Relaxed structures from a DFT study of these cases:
- an O vacancy with added F near the interface of monoclinic HfO2(001) on amorphous SiO2
- an O vacancy near the interface of monoclinic HfO2(001) on amorphous SiO2

They can include metastable forms and reference structures, such as a clean host or a free molecule. Learned potentials proposed many of the starting structures, and made any amorphous part.

A periodic cell (FHf50O177Si39, charge -1), relaxed in HSE06:
267
Lattice="11.4649 0 0 0.1224 11.5557 0 0 0 26.6217" pbc="T T T"
O 10.498 1.846 0.12
O 0.517 4.097 0.066
O 2.881 8.66 0.1
O 7.934 8.838 0.096
O 3.45 11.342 0.098
O 1.185 6.754 0.217
O 6.172 4.163 0.321
O 2.786 2.315 0.526
O 9.607 5.322 0.491
O 0.589 9.321 0.52
O 7.457 0.267 0.633
Hf 5.692 11.415 0.667
O 5.454 7.026 0.765
Hf 3.543 6.79 0.94
Hf 9.995 9.024 0.966
Hf 0.787 2.246 1.228
Hf 7.77 4.497 1.261
Hf 9.128 0.796 1.415
Hf 4.732 3.205 1.391
Hf 0.122 5.602 1.579
Hf 2.408 10.113 1.559
Hf 6.819 8.006 1.673
O 1.196 0.328 1.787
O 8.317 2.694 1.826
O 3.618 4.915 1.763
O 5.847 9.742 1.886
O 10.622 7.362 2.002
O 5.472 1.464 2.369
O 10.131 10.7 2.409
O 0.907 3.79 2.549
O 7.744 6.182 2.468
O 3.284 8.367 2.574
O 10.826 1.757 2.748
O 8.615 8.682 2.716
O 6.307 4.03 2.837
O 1.668 6.28 2.822
O 3.855 10.975 2.792
O 3.546 2.867 3.232
O 10.316 5.123 3.217
O 8.148 0.569 3.293
O 1.252 9.751 3.277
O 5.893 7.596 3.495
Hf 0.218 0.013 3.661
Hf 7.148 2.302 3.693
Hf 2.622 4.632 3.695
Hf 9.492 6.982 3.709
Hf 4.839 9.361 3.749
Hf 3.975 1.067 4.035
Hf 1.773 7.942 4.133
Hf 8.671 10.311 4.104
Hf 10.862 3.365 4.161
Hf 6.318 5.703 4.178
O 1.941 0.803 4.416
O 8.86 3.05 4.512
O 4.324 5.404 4.479
O 6.658 10.046 4.457
O 11.227 7.573 4.561
O 5.867 1.328 5.04
O 1.312 3.649 5.107
O 8.221 5.943 5.117
O 10.55 10.566 5.053
O 3.648 8.262 5.162
O 11.16 1.48 5.344
O 6.611 3.789 5.392
O 2.071 6.088 5.411
O 8.957 8.397 5.369
O 4.384 10.733 5.352
O 3.603 2.054 5.909
O 1.369 8.978 5.923
O 8.287 11.306 5.93
O 10.504 4.396 5.957
O 5.961 6.601 6.053
Hf 1.601 1.748 6.292
Hf 10.857 8.631 6.344
Hf 6.287 10.972 6.299
Hf 8.488 4.064 6.351
Hf 3.933 6.368 6.377
Hf 9.911 0.427 6.721
Hf 5.326 2.761 6.726
Hf 3.113 9.666 6.75
Hf 0.781 5.074 6.794
Hf 7.706 7.359 6.793
O 2.145 11.457 7.045
O 8.976 2.244 7.133
O 4.371 4.541 7.138
O 6.718 9.132 7.098
O 11.318 6.862 7.228
O 10.888 10.285 7.648
O 6.215 1.058 7.66
O 1.663 3.361 7.72
O 8.579 5.664 7.765
O 4.009 7.967 7.766
O 4.792 10.529 7.934
O 0.114 1.297 7.957
O 7.032 3.632 7.996
O 2.457 5.926 8.031
O 9.362 8.203 8.027
O 8.838 0.092 8.522
O 4.296 2.444 8.55
O 2.023 9.316 8.511
O 11.172 4.715 8.619
O 6.683 7.048 8.68
Hf 7.92 1.88 8.909
Hf 5.679 8.817 8.944
Hf 1.104 11.127 8.888
Hf 3.334 4.22 8.976
Hf 10.239 6.521 9.068
Hf 4.707 0.605 9.297
Hf 0.173 2.901 9.389
Hf 7.116 5.216 9.441
Hf 9.391 9.838 9.368
Hf 2.503 7.564 9.458
O 2.713 0.28 9.675
O 7.399 9.558 9.721
O 5.109 4.909 9.848
O 9.648 2.448 9.863
O 0.538 7.117 9.907
O 11.271 10.151 10.203
O 6.596 0.856 10.254
O 2.042 3.187 10.322
O 8.982 5.375 10.382
O 4.441 7.748 10.386
O 7.348 3.298 10.538
O 5.145 10.238 10.512
O 0.481 1.008 10.568
O 2.848 5.61 10.617
O 9.706 7.928 10.716
O 4.332 1.61 11.088
O 2.124 8.836 11.105
O 8.984 10.955 11.14
O 11.266 3.867 11.254
O 6.733 6.125 11.507
Hf 2.336 1.229 11.562
Hf 9.229 3.626 11.592
Hf 4.726 5.928 11.619
Hf 7.068 10.475 11.605
Hf 0.126 8.248 11.708
Hf 6.139 2.206 11.81
Hf 10.773 11.536 11.848
Hf 3.866 9.473 11.907
Hf 1.576 4.594 12.038
O 3.012 11.137 12.34
Hf 8.414 7.044 12.407
O 7.513 8.769 12.361
O 5.03 3.871 12.458
O 1.477 6.852 12.536
O 11.018 9.828 12.702
O 9.649 1.657 12.789
O 7.223 0.678 12.867
O 2.582 2.909 12.895
O 4.01 7.705 12.988
O 7.632 3.071 13.051
O 9.355 4.958 13.071
O 5.445 10.542 13.076
O 0.702 0.642 13.178
O 3.299 5.389 13.237
O 10.499 7.073 13.16
O 4.796 1.635 13.64
Si 4.046 3.171 13.584
O 0.474 4.777 13.638
Si 2.72 6.874 13.573
Si 8.265 1.7 13.651
Si 10.593 5.587 13.931
Si 5.036 0.068 14.255
O 1.602 9.796 14.266
O 8.084 6.948 14.359
Si 0.834 11.257 14.49
O 2.268 7.368 15.031
O 4.104 3.72 15.05
O 10.785 11.005 15.06
O 3.927 11.079 15.099
O 8.231 1.644 15.266
O 6.182 0.208 15.359
O 10.41 5.381 15.517
Si 1.606 8.757 15.534
O 8.958 9.116 15.552
O 1.513 0.353 15.752
Si 8.212 7.672 15.788
O 11.522 8.633 15.946
Si 10.347 9.761 16.021
Si 6.924 1.332 16.24
Si 2.903 11.065 16.336
O 6.038 2.665 16.45
O 6.758 7.86 16.407
Si 4.673 3.559 16.561
O 2.473 9.529 16.661
O 9.053 6.898 16.961
O 4.923 5.011 17.14
Si 10.275 5.852 17.061
O 3.485 2.76 17.297
O 0.178 6.547 17.545
O 10.242 10.3 17.521
O 3.361 0.19 17.657
O 7.238 0.702 17.684
O 4.613 7.571 17.781
Si 6.063 8.244 17.819
O 6.281 9.858 17.875
O 2.669 6.156 18.131
O 10.022 4.664 18.17
Si 3.06 1.635 18.345
Si 4.307 5.929 18.4
O 1.49 1.692 18.694
Si 7.012 11.019 18.708
Si 1.241 6.373 18.759
Si 10.041 10.587 19.086
O 6.796 7.703 19.187
O 10.708 0.391 19.436
F 3.919 4.64 19.43
O 8.45 10.661 19.383
O 3.991 1.728 19.643
Si 10.704 4.391 19.648
O 0.641 5.185 19.696
O 1.245 7.712 19.657
Si 0.364 1.476 19.837
Si 6.042 6.409 19.866
O 5.945 11.379 19.865
O 11.008 2.845 19.98
O 10.718 9.416 19.973
O 7.243 5.356 20.249
Si 0.696 8.919 20.515
O 1.796 10.121 20.469
Si 4.812 0.791 20.655
O 9.727 4.873 20.847
O 1.151 1.002 21.198
O 5.373 6.766 21.358
O 3.657 0.013 21.531
O 5.822 1.7 21.514
Si 8.248 5.014 21.45
Si 2.181 11.25 21.572
O 5.177 4.154 22.037
O 7.726 3.602 22.132
O 0.534 8.493 22.078
Si 6.237 2.99 22.364
Si 5 5.698 22.49
O 8.249 6.22 22.573
O 1.715 10.631 23.027
O 3.526 5.825 23.101
Si 0.754 9.356 23.416
O 5.976 5.9 23.778
O 6.076 2.449 23.903
Si 7.387 6.634 23.888
O 10.789 9.832 23.984
O 7.131 8.197 24.213
O 10.131 0.717 24.35
O 11.221 3.004 24.434
O 1.741 4.635 24.396
O 8.285 10.434 24.507
O 3.533 1.452 24.598
Si 3.244 5.173 24.553
O 1.346 8.432 24.606
O 10.754 5.532 24.759
Si 9.81 10.783 24.813
Si 4.825 2.437 24.896
O 4.179 3.903 24.956
Si 0.345 4.368 25.072
Si 11.092 1.631 25.219
O 8.17 6.049 25.192
Si 7.278 9.416 25.275
O 1.132 1.106 25.691
O 3.449 6.221 25.71
Si 9.678 6.23 25.734
O 5.951 10.203 25.712
Si 2.771 1.118 25.987
O 10.141 7.73 26.009
Si 1.384 8.234 26.197
O 5.215 1.835 26.376
O 9.968 10.779 26.434
